Calculated properties

- AlN (aluminum nitride), oxygen dopant on a nitrogen site neighboring a lithium dopant on an aluminum site (O_N–Li_Al), charge 0, spin 1/2, about Cs symmetry, nucleus: N with 3 Al at 1.82 to 1.85 Å and 1 Li at 1.92 Å, 3.31 Å from the atom with the most spin, mean of 2 alike: r2SCAN on HSE06 geometries (remark: the sign means little, as η is near 1) quadrupole coupling eQVzz/h of ¹⁴N -0.48 MHz